Within rev-vdW-DF2//r2SCAN+rVV10, the reaction Hf* + 4 F* + 4 C2H6(g) → Hf vacancy + Hf(C2H5)4(g) + 4 HF(g) at a top Hf atom (originally bonded to 6 F) on HfF4 (100) (1.52 nm² surface cell) (remark: r2SCAN+rVV10 missed its lab check on which materials etch) is found to have an overall reaction energy per removed atom of 12.58 eV.
PH3/(2×1)-O/Mo(110) with half a monolayer of threefold-site O (adsorbed as the whole molecule, 0.89 per square nanometre) was studied in RPBE, where its closest bonding distance of adsorbate P to surface Mo equals 2.55 Å.
Within HISS, a Si dangling bond (backed by three O) with P in place of the Si near the interface of SiO2 on Si(001) (within non-crystalline SiO2, 3.1 Å from interface no. 1) (remark: one site in one model; not checked against measurements) is found to have a passivation reaction energy (negative if exothermic) exchanging atoms with black P and Si (Fermi level at mid-gap of Si) of 0.77 eV.
Within a collision-limit estimate on CCSD(T)//PBE0-D3(BJ), the gas-phase reaction Li(NMe2) → Li + NMe2 (remark: not checked against measurements) is found to have a log10 of the upper limit to the high-pressure-limit rate constant (s⁻¹) at 200 °C of -10.2, a log10 of the upper limit to the high-pressure-limit rate constant (s⁻¹) at 300 °C of -5.5 and a log10 of the upper limit to the high-pressure-limit rate constant (s⁻¹) at 400 °C of -2.2.
Within rev-vdW-DF2, C2 adsorbed on the (10-12) facet of NbSi2 with Si as the terminating layer (remark: this method missed its lab check) is found to have a formation energy with CH4(g) and H2(g) as reference states of 3.25 eV.
Within BEEF-vdW on rev-vdW-DF2 geometries, an ordered monolayer of the carboxylic acid C19H38O2 (R-COOH → RCOO* + ½ H2, R = octadecyl) on bare Au(111) surface (molecules packed at 3.92 per nm², 2 to a cell) (remark: not checked against measurements; without the herringbone reconstruction) is found to have a reaction energy per molecule relative to the uncoated surface and gas-phase molecules (negative = favorable) of -0.33 eV and a work function Φ of the uncoated substrate of 5.39 eV.
Within r2SCAN+rVV10, polar orthorhombic (Pca21) Hf0.5Zr0.5O2 with Nd on 12.5% of the cation sites and compensating vacancies on 3.12% of the O sites (stress-free, Hf14Zr14Nd4O62 SQS supercell, one configuration) is found to have an O effective coordination number of 3.3 and an average bond distance of O to its bonded neighbors of 2.147 Å.
The (111) surface of TiSi2 (space group Fddd) (outer planes as cut: Si/Si/Si/Si at depths of 0.0/0.9/1.2/2.2 Å, axes: 4.8 × 8.3 × 8.5 Å) was studied in rev-vdW-DF2 (remark: not checked against measurements), where its specific surface energy (at mid-range chemical potentials) equals 2.00 J m⁻², its specific surface energy (Si-poor limit) equals 2.06 J m⁻² and its specific surface energy (Si-rich limit) equals 1.94 J m⁻².
the gas-phase dissociative electron attachment e⁻ + H3PO3 → PO(OH)2 + H⁻ (parent molecule: phosphonic acid) was studied in CCSD(T)//ωB97X-D3(BJ) (remark: not checked against measurements), where its 0 K thermochemical limit for the reaction equals 3.26 eV.
Within r2SCAN+rVV10, the ligand transfer F* + AlCl(CH3)2 → Cl* + AlF(CH3)2, which hands Cl to a top Si atom (originally bonded to 3 O and 1 F) on amorphous SiO2 with 4.1 F per nm² (1.45 nm² cell) (remark: one patch of a glass that a learned potential made) is found to have a QTAIM charge of the reacting Si atom in the transition state of 3.32 e, a QTAIM charge of the reacting F atom in the transition state of -0.91 e, a QTAIM charge of the reacting Al atom in the transition state of 2.42 e and a QTAIM charge of the reacting Cl atom in the transition state of -0.79 e.
the reaction Ta(N(CH3)2)4(NH)* → Ta(N(CH3)2)4* + NH* on N-terminated ε-TaN(10-11) was studied in rev-vdW-DF2 (remark: this method missed its lab check; no saddle was found on the path), where its energy barrier of the proposed pathway from the adsorbed reactant equals 0.47 eV.
V_Ga point defect in a suspended GaS monolayer was studied in rev-vdW-DF2 (remark: its spin or shape changed in this method; such values missed their lab check), where its charge-state transition level (−/2−) referenced to the VBM equals 2.94 eV, its charge-state transition level (−/2−) under the CBM equals -0.51 eV and its (-1/-2) charge transition level relative to the vacuum level equals -3.50 eV.
Within HSE06 (relaxed in HSE06), the nitrogen-on-oxygen substitutional defect in amorphous indium-gallium-zinc oxide (In:Ga:Zn molar ratio of 2:1:1) (where the host O atom was bonded to Ga at 1.86 and 1.88 Å, to Zn at 2.10 Å and to In at 2.14 Å) (remark: a learned potential made the glass; not checked against measurements, and a related check on crystals missed; one site in one model) is found to have a correlation energy U including structural relaxation of -0.95 eV.
Within r2SCAN, an O atom (bonded to 1 In and 3 Zn; 3.15 Å from the defect) at interstitial H (charge -1; as a hydroxyl; nearest metals Zn at 2.4 Å, Zn at 2.5 Å, Zn at 2.5 Å, Zn at 2.5 Å and Zn at 2.6 Å) in amorphous In-Zn oxide (In:Zn = 1:5) (remark: such values missed their lab check; a learned potential made the glass; it may ionize in a larger cell; metals trap two of the electrons, and in HSE06 such forms are almost never as stable as charge +1) is found to have a ¹⁷O quadrupole coupling constant (C_Q) of -1.79 MHz and an electric field gradient asymmetry parameter of 0.60.
the capture of a free electron by vapor-phase C2F3Br with dissociation to CFBr⁻ + CF2 (parent molecule: bromotrifluoroethylene) was studied in B2GP-PLYP-D3(BJ)//ωB97X-D3(BJ) (remark: not checked against measurements), where its 0 K thermochemical limit for the reaction equals 2.32 eV.
The band of the Si-H stretch of SiH2 bonded to two Ge (the lower in wavenumber of 2 such; one mode per cell) at the reacting site before the step Cl* + H* → HCl(g) (with both atoms from the first of two neighbouring top atoms that aren't dimerised (SiH-Cl and SiH-H); each site atom also has an outer H) on otherwise H-covered Ge(001)-2×1, with its top layer of Si (cell area 2.6 nm²) was studied in PBEsol, where its ⟨d⟩ of the stretching bonds equals 1.509 Å.
Within HSE06 on r2SCAN geometries, an O atom (bonded to 2 In and 2 Zn; 3.66 Å from the defect) at an O vacancy holding one H (charge -1; as H on metal; the missing O was bonded to 2 In and 1 Zn; nearest metals In at 1.4 Å, In at 2.4 Å, Zn at 2.6 Å, Ga at 3.1 Å and In at 3.7 Å) in low-density amorphous InGaZnO4 (4.75 g/cm³) (remark: such values missed their lab check; a learned potential made the glass; metals trap two of the electrons, and in HSE06 such forms are almost never as stable as charge +1) is found to have a ¹⁷O quadrupole coupling constant (C_Q) of 2.51 MHz.
Within r2SCAN, the Si_i defect in beta-Si3N4 (spin-polarized, total moment 1 μB at charge state -1 and 0 μB at charge state -2) (remark: this method missed its lab check) is found to have a charge-state transition level (−/2−) referenced to the VBM of 3.93 eV and a charge-state transition level (−/2−) under the CBM of 1.06 eV.
aqueous Si–N cleavage of the Si(NH2)3-N(SiH3)2 cluster model of SiN_x with water as the reactant and HF as the promoter (extra explicit waters: 3, etchant: 1 M, mechanism: associative) was studied in ωB97M-V/SMD//B3LYP-D4 (remark: this method missed its lab check), where its electronic energy of the reactant complex relative to the isolated reactants equals -59.8 kJ mol⁻¹, its electronic energy of the Si–O bond-forming first transition state with respect to the separated reactants equals -38.0 kJ mol⁻¹, its electronic energy of formation of the first intermediate (adduct) from the isolated reactants equals -71.8 kJ mol⁻¹, its relative electronic energy of TS2 (2 H transfers, separated reactants as zero) equals -50.5 kJ mol⁻¹, its electronic energy of the addition intermediate Int2 relative to the separated-reactant asymptote equals -73.3 kJ mol⁻¹ and its ΔE(TS3) vs. separated reactants (2 H transfers) equals -51.4 kJ mol⁻¹.
the reaction Rh(EtCp)(cod)(g) + 81/2 O3(g) → Rh(s) + 15 CO2(g) + 81/2 O2(g) + 21/2 H2O(g) (cod: 1,5-cyclooctadiene) was studied in r2SCAN+rVV10//rev-vdW-DF2 (remark: this method missed its lab check, putting depositions too far uphill), where its electronic contribution to the reaction energy equals -155.69 eV, its free energy of reaction, ΔGr, at 200 °C and a partial pressure of 1 bar for each gas equals -172.26 eV, its free energy of reaction, ΔGr, at 300 °C and a partial pressure of 1 bar for each gas equals -175.85 eV and its free energy of reaction, ΔGr, at 400 °C and a partial pressure of 1 bar for each gas equals -179.35 eV.
Within r2SCAN molecular dynamics, one impact of a neutral 25 eV Ar atom on bare monoclinic HfO2(-111) (incident along the normal, on a line that passes 0.83 Å from O 1.0 Å below the top and 1.46 Å from Hf 1.5 Å below the top, slab at 0 K, depths below the host's highest atom, negative above it) (remark: one trajectory, not a mean) is found to have a kinetic energy of the target slab 1.2 fs into the simulation of 0.00 eV, a kinetic energy of the target slab 7.1 fs into the simulation of 0.00 eV, a kinetic energy of the target slab 13 fs into the simulation of 0.00 eV, a kinetic energy of the target slab 19.1 fs into the simulation of 0.18 eV, a kinetic energy of the target slab 25.9 fs into the simulation of 3.51 eV and a kinetic energy of the target slab 36.3 fs into the simulation of 8.46 eV.
Within r2SCAN, the V_O defect in MgO (charge 0, atom: O with 6 Mg at 2.10 to 2.11 Å, 3.0 Å from the defect) (remark: leaves out electrons in basins with no nucleus) is found to have a ground-state Bader charge of O of -1.68 e and a Bader charge difference Δq of O (defective minus pristine crystal) of -0.01 e.
Within ωB97M-V/SMD//B3LYP-D4, the SiH2(GeH3)-GeH3 + 2 HF reaction (aqueous, Si-Ge cleavage, SiGe cluster model) (3 additional explicit water molecules, 1 M preassociated etchant, direct pathway without adduct formation) (remark: this method missed its lab check) is found to have an electronic energy of the reactant complex relative to the isolated reactants of -24.1 kJ mol⁻¹, an electronic energy of the transition state relative to the separated reactants (Si-F forms, Si-Ge breaks and 5 H transfers) of 58.1 kJ/mol and an electronic energy of the product complex relative to the isolated reactants of -87.0 kJ mol⁻¹.
Within LAK on r2SCAN geometries, an O atom (bonded to 3 In and 1 Zn at 2.06 to 2.34 Å) in amorphous In-Ga-Zn-O (In:Ga:Zn = 4:1:1) (quenched structure 3, no defects) (remark: such values missed their lab check; a learned potential made the glass; the sign means little, as η is near 1) is found to have a ¹⁷O quadrupole coupling constant (C_Q) of 1.98 MHz.